Within MACE-MPA-0 (machine-learned potential), a neutral V(O) center (next to 6 Mg) in ZnMg2O3 (C2/m, #12) (under -1% of biaxial strain in the (11-20) plane ({110} on the underlying cubic axes), 24-atom cell, from the pure elements) is found to have a formation energy of 7.41 eV.
Zn3CuAg(11-20) (P3m1, #156) (8.5 Å film) was studied in DFT-PBE (remark: doubtful), where its N(E) within ~0.2 eV of E_F equals 0.359 states/eV per atom.
Ag2BrCl (P4/mmm, #123) was studied in DFT-PBEsol, where its ε_∞ (isotropic average) equals 5.960 and its isotropically averaged refractive index n(λ → ∞) equals 2.441.
Within DFT-PBEsol, Ba3GeO5 (I4/mcm) is found to have an ε_∞ (isotropic average) of 4.044, an isotropically averaged refractive index n(λ → ∞) of 2.011 and a linear birefringence (e-ray index minus o-ray index) of -0.004. When Ba3GeO5 (tetragonal) is measured, the refractive index is 1.91 (at 589 nm, greatest principal value).
A 2D sheet of SnO was studied in DFT-PBEsol, where its conduction band minimum below the vacuum level equals 2.53 eV.
Zr3TaTe8 (P2/m) was studied in PBE+D3(BJ), where its mean spacing of neighbouring layers equals 6.528 Å.
Within DFT-PBE, a N(O) center (site 1 of 3) in Ta2O5 (Pbam, #55) (1 in 20) is found to have a net magnetic moment of the simulation cell (spin only) of 1 μ_B and a largest single-site spin moment (m_max) of 0.801 μ_B.
t-ZrO2(100) (9.0 Å film) was studied in DFT-PBEsol, where its conduction band minimum below the vacuum level equals 2.12 eV. In experiments on ZrO2 (phase not stated), the electron affinity is 2.07 eV.
A Mg(Al) center in AlIn2As2Sb (P3m1, #156) (1 in 4) was studied in DFT-PBEsol, where its a-axis length equals 4.323 Å, its unit-cell edge length c equals 10.69 Å, its avg. dopant–NN distance (4 neighbors) equals 2.712 Å and its relative variation of the volume per atom equals 0.870 %.
A sheet of InTaS2Se2 (Pm) (1 layer) was studied in PET-OMAD-S+D3(BJ) (machine-learned potential), where its cleaving energy equals 0.68 J/m^2.
Within PET-MAD-S 1.6 (machine-learned potential), a sheet of Mo2Re2SeS7 is found to have a mixing energy relative to isostructural MoReS4 and MoReSe4 sheets of -3.954 meV atom⁻¹.
CdZn3O4 (P3m1) was studied in SevenNet-l3i5+D3(BJ) (machine-learned potential), where its volume per atom equals 13.2 Å³/atom.
Within PET-MAD-S 1.6 (machine-learned potential), WTaC (P3m1, #156) is found to have a heat of formation of -0.39 eV atom⁻¹.
Within DFT-PBEsol, a Pt(Ag) center in Ga2AgHf (P4/mmm, #123) (12.5% Pt) is found to have a N(E) within ~0.4 eV of E_F of 0.371 states/eV per atom.
PdPtSe4 (P2_1/c, #14) was studied in HSE03, where its calculated minimum vertical band gap equals 1.193 eV.
CuNa2F4(010) (P2_1/c, #14) (9.2 Å film) was studied in DFT-PBEsol, where its average nearest-neighbour interatomic distance equals 1.997 Å, its film thickness (nucleus to nucleus) equals 8.072 Å and its minimum distance between any two atoms equals 1.898 Å.
Within DFT-PBE, MgCdZnS3 (Cmc21) is found to have a reciprocal of the direction-averaged inverse hole effective mass of 0.562 m_0.
An Al(Au) center in InCuAuCo (F-43m, #216) (25% Al) was studied in DFT (LDA) (remark: doubtful), where its net magnetic moment of the simulation cell (spin only) equals 0.002 μ_B, its largest single-site spin moment (m_max) equals 0.001 μ_B and its spin polarization near the Fermi level equals -7.99 %.
Zr3Hf3CN5 (P31m, #157) was studied in DFT-PBEsol, where its ρ equals 10.52 g/cm3, its average nearest-neighbour interatomic distance equals 2.262 Å, its a-axis length equals 5.467 Å, its unit-cell edge length c equals 5.436 Å, its mean bond length at the N site for 6-fold coordination equals 2.275 Å and its mean bond length at the C site for 6-fold coordination equals 2.267 Å.
AgLa3SiS7 (P6_3, #173) was studied in DFT-r2SCAN, where its reciprocal of the direction-averaged inverse hole effective mass equals 1.287 m_0.
Within HSE06@PBE, Al2AsP (P3m1, #156) is found to have a calculated band gap of 2.40 eV.
Within DFT-PBE, a neutral F(i) center in CuAu-ordered GaInP2 (P-4m2, #115) (32-atom cell, from the pure elements) is found to have a formation energy of -1.05 eV.
A neutral V(Te) center (6-fold site) in Nb3Te4 (P6_3/m, #176) (28-atom cell) was studied in PW91, where its N(E) within ~0.4 eV of E_F equals 0.454 states/eV per atom.
Within DFT-PBE, a S(Te) center (4-fold site) in YCaCsTe3 (Cmcm, #63) (1 in 18) is found to have an a-axis length of 4.794 Å, a cell length b of 17.33 Å, a unit-cell edge length c of 12.05 Å, an avg. dopant–NN distance (4 neighbors) of 2.777 Å and a relative variation of the volume per atom of -1.521 %.